Q: What does r2SCAN give for AuZnGa in No. 216 (remark: metallic, and in good metals electrons carry most of the heat)?
A: The bulk over shear modulus is 8.31, the longitudinal sound speed is 3.37 km/s, the transverse sound speed is 1.08 km/s, the mean sound speed is 1.24 km/s, the Debye temperature is 139 K and the minimum lattice thermal conductivity is 0.44 W/(m K).